Simulation summary

Q: What does SOGGA11 give for MnO (space group P-62m) (remark: doubtful)?
A: The spin polarisation near the Fermi level is 56.63 %.

Q: What does DFT (r2SCAN) give for Pt3AgGa2 (110) (space group #123) (8.1 Å thick film)?
A: The mean distance to the nearest neighbour is 2.572 Å, the distance between the film's outermost nuclei is 6.790 Å and the shortest distance between two atoms is 2.437 Å.

Task: estimate the PET-OMat-S (machine-learned potential) result for Ni6CuAgAl4 (space group #139).
Answer: transverse speed of sound in a polycrystal 2.426 km/s and elastic Debye temperature 353.4 K

Task: estimate the DFT (r2SCAN) result for Ti(Hf) in HfNbNiGe2 (space group #12) (1/6 substitution).
Answer: density of states within about 0.4 eV of the Fermi level 0.489 states/eV per atom

Task: estimate the hybrid DFT (HSE06) result for Se(O) (2-fold site) in ordered Ba1.5Ca0.5GeO4 (space group #164) (1/16 substitution) (remark: doubtful: two programs disagree under PBEsol).
Answer: substitution energy 2.8 eV

Task: estimate the r²SCAN+D3(BJ) result for V(Au)^{0} (next to 8 Ag and 4 Au) in Au5Ag4In2 (space group #55) (44 atoms per supercell).
Answer: density of states within about 0.4 eV of the Fermi level 0.275 states/eV per atom

Task: estimate the MACE-MPA-0 (machine-learned potential) result for Pb(Sb) in Zr5Al2Sb (space group #69) (1/4 substitution).
Answer: substitution energy 1.4 eV

Q: What does DFT (r2SCAN) give for B(i)^{0} in CaMg8Rh4 (space group #12) (26 atoms per supercell)?
A: The largest shift of a host atom is 0.508 Å.

Task: estimate the rVV10 result for Sn3GeSSe7 (space group Cm).
Answer: volume 26 Å³ per atom

Q: What does DFT (r2SCAN) give for V(Zn)^{0} (next to 3 S and 1 Te) in Zn3S2Te (space group #44) (supercell size: 30 atoms, reference: pure elements)?
A: The formation energy is 3.3 eV.

Q: What does DFT (r2SCAN) give for AgHg2GaSe3S (space group #8)?
A: The theoretical band gap is 0.2 eV.

Task: estimate the EV93 result for the (110) surface of VMn2Zn (space group P4/mmm) (6.2 Å film) (remark: doubtful).
Answer: work function 4.4 eV